Calculations on dissolved In in Ni3Si [Pm-3m] (rich limits set by the pure elements or spontaneous vacancies, ignoring other compounds) with optB86b-vdW on r2SCAN geometries (remark: the same calculation in r2SCAN missed its lab check; this route is in doubt) yield an equilibrium Ea for Ni-vacancy-assisted diffusion from the ground-state site, Ni-rich of 3.94 eV and an equilibrium activation energy for diffusion by the Ni vacancy mechanism, relative to its most stable site (Si-rich limit) of 1.60 eV.

Calculations on dissolved Sc in Ni2Si [Pnma] (chemical potentials bounded by the elemental phases or spontaneous vacancy formation, competing compounds not considered) with r2SCAN (remark: this method missed its lab check) yield an equilibrium Ea for Ni-vacancy-assisted diffusion from the ground-state site, Ni-rich of 4.15 eV and an equilibrium activation energy for diffusion by the Ni vacancy mechanism, relative to its most stable site (Si-rich limit) of 1.93 eV.